Computed values

amorphous In-Ga mixed oxide with a molar In-to-Ga ratio of 2:1, Ga atom (neighbours O at 1.82, 1.83, 1.86 and 1.90 Å; nearest metal Ga at 3.12 Å), defect-free quenched configuration #1 | LAK ΔSCF on r2SCAN geometries (remark: not checked against measurements; a learned potential made the glass) | core-level Ga 2p binding-energy shift (relative to its element's mean in the defect-free film) 0.23 eV
a-SiOCN (11 at.% H, Si40O40N18C10H14 supercell), reaction Si-O + NH3 → Si-NH2 + H-O of one molecule with one Si-O bond, one representative site, d(Si–O) = 1.62 Å, ∠Si–O–Si = 120°, attacked Si bound to 3 O + 1 N, leaving O to 2 Si | r2SCAN+rVV10 (remark: the glass is a bond-switching model; the attacked bond doesn't fully break) | zero-point correction to the transition-state energy (relative to the free gas and the empty glass) 0.04 eV | zero-point correction to the reaction energy (from the free gas and the empty glass) 0.11 eV
HfZrO4 in Pc, vacancy of O, an ordered alloy, in its lowest form at each charge | r²SCAN (remark: the supercell may bias an open shell's anisotropy; not checked against measurements) | slope of the formation energy with tensile biaxial strain in the (001) plane (charge +1, Fermi level at the valence band top) 37 meV/% | slope of the formation energy with tensile strain under uniaxial stress along [100] (charge +1, Fermi level at the valence band top) -5 meV/%
process AsH(SiH3)(g) + e⁻ → As(SiH3)⁺(g, rearranged) + H(g) + 2e⁻ | r2SCAN-D4//ωB97X-D3(BJ) (remark: not checked against measurements) | thermochemical threshold energy at 0 K 11.23 eV
cubic Bi4 La3 Pt3 in I-43d, geometry optimized at the r²SCAN level | HSE06 (remark: without dispersion, so weakly bound layers or chains may lie too far apart) | mean Fermi velocity 2.48 ×10⁵ m/s
gas-phase reaction MoO2Br2 + SiF(OSiH3)3 → MoO2BrF + SiBr(OSiH3)3, second reactant: a molecular model of a fluoride; surface modeled: silica | ωB97X-D3(BJ) | Mo-F distance (new bond in the first product) 1.84 Å | Mo-F Mayer bond order (new bond in the first product) 0.82 | Hirshfeld charge on the Mo in the first product 0.96 e | Si-Br distance (new bond in the second product) 2.22 Å | Si-Br Mayer bond order (new bond in the second product) 1.08 | Hirshfeld charge on the Si at the reaction site in the second product 0.55 e
the product complex of the gas-phase reaction CoCp(CO)2 + SiCl(OSiH3)3 → CoCl(CO)2 + Si(OSiH3)3(cyclo[CHCHCHCHCH]), singlet; second reactant: a molecular model of a chloride; surface modeled: silica | PW6B95-D3(BJ)//ωB97X-D3(BJ) (remark: not checked against measurements) | enthalpy at 298 K relative to the separated reactants 106.2 kJ/mol
wurtzite InN in P63mc, interstitial H, in the growth that favours it most, with chemical potentials relative to the elements of -0.71 eV for H | r2SCAN with HSE06 band edges (remark: an unsure finite-size correction; not checked against measurements) | formation energy with Fermi level at valence band top (charge +1) -0.16 eV | formation energy with Fermi level in mid gap 0.18 eV
TiO2 (anatase), (101) film biaxially strained by +2%, C2/m structure, indexed on the parent anatase cell, single domain, clamped at constant strain, 0 K | r2SCAN+rVV10 with PBEsol's Born charges and ε∞ (remark: this method missed its lab check) | mean static permittivity 57.8 | static permittivity normal to the film 46.6 | static permittivity along a 51.6 | static permittivity along b 93.2 | static permittivity along c 28.6
Σ37 (43-70) twin boundary in WC-type TaN | r²SCAN | radius of the largest interstitial hole, to the nearest nucleus 2.03 Å
aqueous-phase scission of the Si-O linkage by HF with H3O⁺ in the Si(CH3)(OH)2-OH cluster representing a low-κ organosilicate dielectric, associative route in 1 M pre-associated etchant with 3 extra explicit solvent waters | ωB97M-V/SMD//B3LYP-D4 (remark: this method missed its lab check; in ωB97M-V/SMD it lies below a neighboring minimum, so is no barrier from that side) | Gibbs energy of the second transition state relative to the separated reactants (Si-O breaks, 25 °C) 18.2 kJ/mol
hydrogenated amorphous silicon nitride (SiN:H) with 20% H (modelled as Si44N62H26), reaction Si-H + NH3 → Si-NH2 + H2 of one molecule with one Si-H bond, at one 1.48 Å bond picked as typical, with the attacked Si bonded to H at 1.48, N at 1.71, N at 1.75 and N at 1.75 Å, and the leaving H to 1 Si | r2SCAN+rVV10 (remark: the glass is a bond-switching model) | zero-point correction to the energy of the molecule beside the bond before it reacts (relative to the free gas and the empty glass) 0.11 eV | zero-point correction to the reaction energy (from the free gas and the empty glass, with the by-product removed to the gas) -0.15 eV